Calculated properties

crystal & symmetry & case & method & remark & result \\
\hline
rhombohedral Ag2InSnSb2 & R3m, rhombohedral & - & GGA-PBEsol & - & single-crystal elastic constant C33 65.70 GPa; single-crystal elastic constant C44 9.93 GPa; Poisson's ratio (Hill) 0.444; longitudinal wave speed c_L in a polycrystal 3.152 km/s; v_t (polycrystal) 1.003 km/s; elastic Debye temperature θ_D 116.3 K \\
monoclinic Zn2CdHgS3Se & Pm, monoclinic & - & HSE06 & - & D_calc 5.473 g/cm3; nearest-neighbor distance averaged over all atoms 2.423 Å; cell length a 6.647 Å; lattice parameter b 4.012 Å; lattice parameter c 7.042 Å; interaxial angle β in the conventional cell 90.28 degrees \\
GeSi9C2 & Pmm2 & +2.4% uniaxial strain along [100] & r²SCAN & without LO-TO splitting & highest phonon wavenumber at q = 0 (without LO–TO splitting) 619 cm⁻¹ \\
orthorhombic SrCu3S2O2 & Amm2, orthorhombic & - & r2SCAN+D3(BJ)-ATM & - & DOS within ~0.4 eV of E_F 0.327 states/eV per atom \\
hexagonal Ca2PtAuP2 & P-6m2, hexagonal & ε_biax = +4.5% in the (001) plane & optPBE-vdW & - & V/N 22.1 Å^3/atom \\
tetragonal MgScZnPt & P4mm, tetragonal & - & PET-MAD-S 1.6 (machine-learned potential) & - & softest optical mode frequency at q = 0 (negative if unstable) 100.2 cm⁻¹ \\
IF5 & Cmc21 & - & HSE06+D3(BJ) & - & softest optical mode frequency at q = 0 (negative if unstable) -31.07 cm⁻¹ \\
hexagonal CaYPd4Al2 & P-6m2, hexagonal & - & GGA-PBEsol & without LO-TO splitting & highest phonon wavenumber at q = 0 (without LO–TO splitting) 296 cm⁻¹ \\
monoclinic Ba6Bi2SbBr3 & C2/m, monoclinic & - & SevenNet-0 (machine-learned potential) & - & ΔE_f -1.51 eV atom⁻¹ \\
orthorhombic Ti5AlMo3Ni3 & Cmm2, orthorhombic & - & GGA-PBEsol & - & computed band-gap energy 0.00 eV \\
trigonal Li6NI3 & P-3m1, trigonal & - & MACE-MPA-0 (machine-learned potential) & - & ΔE_f -0.92 eV atom⁻¹ \\
Cu2TiCl6 & R3 & - & r2SCAN+D3(BJ) & without LO-TO splitting & highest phonon wavenumber at q = 0 (without LO–TO splitting) 331 cm⁻¹ \\